Calculated properties

Crystal	Symmetry	Case	Method	Result
trigonal AlSiO$_3$	P-31m	-	RPA@r2SCAN	ΔE$_f$ -3.01 eV atom⁻¹
trigonal Ni$_2$AuIn$_2$ intermetallic	P3m1	gold-site cadmium (CdAu) (6-fold site), 1 out of 6	r2SCAN meta-GGA	ΔE$_{sub}$ -0.15 eV
(010) triclinic Sr$_2$GeAsSb surface	P-1	14.0 Å thin film	r2SCAN meta-GGA	N(E) within ~0.2 eV of E$_F$ 0.091 states/eV per atom
CaMg5Sc4	P4/mmm	-	r2SCAN meta-GGA	N(E) within ~0.4 eV of E$_F$ 0.953 states/eV per atom
trigonal RuRh$_4$Pt$_7$ intermetallic	P-3m1	rhodium-site palladium (PdRh) (site 1 of 2), Pd doping level: 6.25%	TASK	N(E) within ~0.4 eV of E$_F$ 1.442 states/eV per atom
orthorhombic Sc$_4$Se$_3$S	Cmmm	neutral selenium-site vacancy (VSe) (site 2 of 2), 32-atom cell, μ$_i$ = μ$_i$(pure element)	PET-OMat-S (machine-learned potential)	energy of formation 3.69 eV
monoclinic yttrium cobalt nickel telluride Y$_6$CoNiTe$_2$	Pm	-	HSE06 hybrid DFT	computed E$_g$ 0.00 eV
monoclinic Sr$_3$Pd$_2$Sn$_3$ intermetallic	C2/m	(010) slab, 4.7 Å thin film	HSE06 hybrid DFT	computed E$_g$ 0.00 eV